First-principles data

We ran r²SCAN on orthorhombic K8NaLi3P4 (#44) and found that its energy of mixing ΔE_mix (reference states: K2NaP and K2LiP, both in space group P63/mmc) is 5.610 meV atom⁻¹.